Simulation summary

Pu3Ga [Pm-3m, cubic], (311) surface plane, thickness t = 8.0 Å; r²SCAN (remark: not the ground state); density of states within about 0.2 eV of the Fermi level 1.429 states/eV per atom; spin polarisation near the Fermi level 46.25 %; largest spin moment on one atom 5.530 μB
CaGaBSnO6 [R3, rhombohedral]; LDA; mean electron effective mass 0.45 electron masses
Ti2Pt2NiCuAl2 [P-4m2, tetragonal], gallium on the copper site, 1/4 substitution; GGA-PBEsol; substitution energy 0.23 eV
ordered Hg0.25Zn0.75S0.25Te0.75 [P3m1, trigonal]; GGA-PBEsol; lowest optical phonon at the zone centre (negative if imaginary) 21.61 cm⁻¹
Ag2Cu5Al5 [P3m1, trigonal]; PET-OMat-S (machine-learned potential); shear modulus (Hill average) 29.31 GPa; Young's modulus (Hill average) 80.27 GPa; elastic constant C11 137.3 GPa; elastic constant C12 83.21 GPa; elastic constant C13 75.47 GPa; elastic constant C33 184.0 GPa
Al2O3 [Pm, monoclinic], nitrogen on the oxygen site (site 8 of 9), 1/18 substitution; HSE; theoretical gap between filled and empty levels 3.255 eV; net spin moment of the cell 1 μB; largest spin moment on one atom 0.648 μB
ordered AlAs0.5Sb0.5 [R-3m, rhombohedral], bismuth on the antimony site, 1/13 substitution; r²SCAN; density of states within about 0.4 eV of the Fermi level 0.319 states/eV per atom
RbBe2F5 [C2], Cs substituting for Rb, 12.5% Cs; DD-r2SCANH; theoretical widest gap near the Fermi level 13.62 eV; theoretical gap between filled and empty levels 13.62 eV